Simulation summary

With r2SCAN meta-GGA, we obtain for strontium peroxide [Cmmm] a net spin moment of 0.00 μB/atom.
With r2SCAN meta-GGA, we obtain for LiMn2Sn [I4/mmm] a net spin moment of 0.00 μB/atom.
Calculations on ScPdB [P-62m] with r2SCAN meta-GGA yield a net spin moment of 0.00 μB/atom.
With r2SCAN+U, we obtain for CsFeO2 [P42/ncm] a net spin moment of 0.00 μB/atom.
Calculations on Zn2MnSnO6 [Imma] with r2SCAN+U+rVV10 yield a net spin moment of 0.00 μB/atom.
Calculations on Ga(HF2)F2 [Cc] with r2SCAN+rVV10 yield a net spin moment of 0.00 μB/atom.
With r2SCAN meta-GGA, we obtain for SiB10P10 [I41md] a net spin moment of 0.00 μB/atom.
With r2SCAN+rVV10, we obtain for Sc2Be3C3 [P63/mmc] a net spin moment of 0.00 μB/atom.
With r2SCAN+U, we obtain for CaNiMoO4(O2) [P-1] a net spin moment of 0.00 μB/atom.
With r2SCAN meta-GGA, we obtain for Ti2Fe4GeSb [P4/mmm] a net spin moment of 0.00 μB/atom.
Calculations on BaVAg6 [C2/m] with r2SCAN meta-GGA yield a net spin moment of 0.00 μB/atom.
With r2SCAN meta-GGA, we obtain for Ti8MnB18 [R-3m] a net spin moment of 0.12 μB/atom.
Calculations on NaSrRuTcO6 [R3] with r2SCAN meta-GGA yield a net spin moment of 0.00 μB/atom.
With r2SCAN+U, we obtain for CeICl [P63mc] (remark: the magnetic order is undecided) a net spin moment of 0.00 μB/atom.
With r2SCAN meta-GGA, we obtain for Li6MgI8 [Fm-3m] a net spin moment of 0.00 μB/atom.
With r2SCAN+rVV10, we obtain for GaCrMoTe4 [P21/m] (remark: the magnetic order is undecided) a net spin moment of 0.46 μB/atom.
With r2SCAN meta-GGA, we obtain for ZrFeSn2 [Cmcm] a net spin moment of 0.00 μB/atom.
With r2SCAN+U, we obtain for SrMn3O4 [Pmmm] a net spin moment of 0.00 μB/atom.
With r2SCANh, we obtain for Na2MgS2 [Ibam] a net spin moment of 0.00 μB/atom.
Calculations on TlGaSn7 [P-43m] with r2SCAN+rVV10 yield a net spin moment of 0.00 μB/atom.
With r2SCAN meta-GGA, we obtain for CoPdSb [P4/nmm] a net spin moment of 0.00 μB/atom.
Calculations on V7CrGa4N4 [C2/m] with r2SCAN meta-GGA yield a net spin moment of 0.00 μB/atom.
Calculations on CoGaGeO5 [P4/nmm] with r2SCAN+U (remark: the magnetic order is undecided) yield a net spin moment of 0.00 μB/atom.
Calculations on LaRuSiO5 [R-3m] with r2SCAN meta-GGA (remark: the magnetic order is undecided) yield a net spin moment of 0.12 μB/atom.
Calculations on nickel rhodite [Imma] with r2SCAN+U yield a net spin moment of 0.00 μB/atom.
With r2SCAN meta-GGA, we obtain for BaTa3GaN [Cmcm] a net spin moment of 0.00 μB/atom.
Calculations on LiCaNdF6 [P3] with r2SCAN meta-GGA (remark: 4f moments left out) yield a net spin moment of 0.00 μB/atom.
With r2SCAN meta-GGA, we obtain for LuFeSi [Pnma] a net spin moment of 0.00 μB/atom.
With r2SCAN meta-GGA, we obtain for CuIrO3 [P-1] a net spin moment of 0.00 μB/atom.
Calculations on Na9Fe4Mo5O24(PO4) [R3m] with r2SCAN+U yield a net spin moment of 0.00 μB/atom.
With r2SCAN meta-GGA, we obtain for Ba4Be4Si19 [R3c] a net spin moment of 0.00 μB/atom.
With r2SCAN meta-GGA, we obtain for Mn2Co5Sn [P4/mmm] a net spin moment of 1.87 μB/atom.